First-principles data

According to DD-PBE0 on HSE06 geometries, In on Hf's site in HfO2 (Pca21) (charge -2, spin 1/2, about C1 symmetry, nucleus: O with 3 Hf at 2.10 to 2.17 Å and 1 In at 2.26 Å, 2.26 Å from the atom with the most spin) (remark: this charge is never the stable one; the electron may be partly the host's own) has an isotropic hyperfine interaction with the oxygen-17 nucleus of -85.8 MHz, a ¹⁷O anisotropic hfi parameter (A∥ − a)/2 of -5.54 MHz, a nuclear quadrupole coupling constant of ¹⁷O of -0.97 MHz and a Voronoi spin population of the atom of 0.056 electrons.
According to DD-PBE0 on HSE06 geometries, F on O's site next to N on O's site in monoclinic ZrO2 (P21/c) (charge +1, spin 1/2, on the O site with 3 Zr at a mean 2.09 Å and the O site with 3 Zr at a mean 2.09 Å, about C1 symmetry, nucleus: O with 3 Zr at 2.04 to 2.18 Å, 2.73 Å from the atom with the most spin) (remark: this charge is never the stable one) has an isotropic hyperfine interaction with the oxygen-17 nucleus of -14.0 MHz, a ¹⁷O anisotropic hfi parameter (A∥ − a)/2 of -6.52 MHz and a Voronoi spin population of the atom of 0.039 electrons.
At the DD-PBE0 on HSE06 geometries level, the La–La complex (La_Al–La_Al) in alpha-alumina (charge -1, spin 1/2, about C1 symmetry, nucleus: O with 3 Al at 1.79 to 1.98 Å and 1 La at 2.20 Å, 2.2 Å from the atom with the most spin) shows an isotropic hyperfine interaction with the oxygen-17 nucleus of -44.9 MHz, a ¹⁷O anisotropic hfi parameter (A∥ − a)/2 of -6.50 MHz, a nuclear quadrupole coupling constant of ¹⁷O of 3.77 MHz and a Voronoi spin population of the atom of 0.098 electrons.